First-principles data

Within BEEF-vdW, the CoNi(11-20) surface (P-6m2) (7.4 Å thick) is found to have a WF of 4.61 eV.
Within DFT-r2SCAN, the (11-20) surface of Rh2Co5 (R-3m) (3.8 Å film) is found to have a WF of 4.36 eV.
the Ta2WMoC4(11-20) surface (P3m1) (4.4 Å thick) was studied in DFT-HSE06, where its WF equals 4.23 eV.
The (100) surface of NiNbO4 (C2/m) (11.4 Å film) was studied in DFT-r2SCAN, where its WF equals 6.39 eV.
the MgScS2(11-20) surface (R-3m) (10.8 Å thick) was studied in HSEsol, where its WF equals 3.15 eV.
Within DFT-PBEsol, a (100) slab of TaNb2W2Mo (film thickness ~10 Å, plane indexed on the ordered lattice, Ti replacing the outermost Mo atoms) is found to have a WF of 3.90 eV.
the La2NiGaSi2(010) surface (Imm2) (8.4 Å thick) was studied in DFT-r2SCAN, where its WF equals 3.22 eV.
the TaW4Ir5(110) surface (P4/mmm) (3.9 Å thick) was studied in DFT-PBEsol, where its WF equals 4.66 eV.
the La2RuPd(110) surface (Fm-3m) (7.5 Å thick) was studied in DFT-HSE06, where its WF equals 3.13 eV.
the CaRhGa3(100) surface (I4mm) (6.3 Å thick) was studied in r2SCAN+rVV10, where its WF equals 3.94 eV.
the Sc3Ru2Cu(110) surface (P4/mmm) (9.1 Å thick) was studied in r2SCAN+rVV10, where its WF equals 4.10 eV.
Within DFT-PBEsol, the Ta5Co(100) surface (Cmmm) (9.1 Å thick) is found to have a WF of 4.66 eV.
the Sc3NiGa3Ge2(10-10) surface (P-62m) (17.2 Å thick) was studied in DFT (LDA), where its WF equals 3.62 eV.
the CrPd4(001) surface (I4/m) (5.8 Å thick) was studied in MS1 (remark: not the ground state), where its WF equals 4.72 eV.
the Au3SbBi2(100) surface (Cmcm) (6.8 Å thick) was studied in DFT-r2SCAN, where its WF equals 4.22 eV.
the Mg3Y3PtSi2(10-10) surface (P-62m) (6.2 Å thick) was studied in DFT-r2SCAN, where its WF equals 2.99 eV.